Simulation summary

With HSE06, we obtain for an O vacancy with added Cl near the interface of orthorhombic Hf0.5Zr0.5O2(100) on amorphous SiO2 (0.7 Å into the orthorhombic Hf0.5Zr0.5O2 from interface 1) (remark: one site in one model) a total spin magnetic moment (q = -1) of 0.00 μ_B, a shortest bond length of the Cl atom, to Zr, charge state -1 of 2.448 Å and an atomic charge of Cl in the intrinsic atomic orbital basis, charge state -1 of -0.18 e.
With HSE06, we obtain for a C dangling bond (backed by three C, a C on a Si site of the top layer) with N in place of the C near the interface of SiO2 on the polar faces of 4H-SiC (model 4) (1.1 Å into the 4H-SiC from interface 1, the Si face, (0001), of 4H-SiC against SiO2) (remark: one site in one model) a total spin magnetic moment (q = -2) of 0.00 μ_B, a shortest bond length of the N atom, to C, charge state -2 of 1.533 Å and an atomic charge of N in the intrinsic atomic orbital basis, charge state -2 of -0.61 e.
Calculations on Au on Mo's site in free-standing monolayer 2H-MoSe2 with HSE06 (remark: the spin is unsure; such sites, shapes and spins missed their lab check) yield an overall spin moment when the charge is 0 of 3 μ_B.
With HSE06, we obtain for an N vacancy in the interfacial region of pseudomorphic Al0.25Ga0.75N on GaN(0001) (3.5 Å into the Al0.25Ga0.75N from interface 1, the Ga face, (0001), of GaN against Al0.25Ga0.75N, at a site bonded to 1 Al + 3 Ga) (remark: one site in one model) a total spin magnetic moment (q = 0) of 1 μ_B, a shortest Ga–Ga internuclear distance across the vacancy with defect charge q = 0 of 2.89 Å and a highest Hirshfeld atomic spin density, on Ga, q = 0 of 0.20 μ_B.